Simulation summary

Compound, Method, Remark, Work per unit area to separate the interface into two free surfaces [J m⁻²]
P-3m1 Ni2In3(01-11) on R-3m GaGeTe(0001), r2SCAN+rVV10, this method failed a lab check: work of separation, 0.44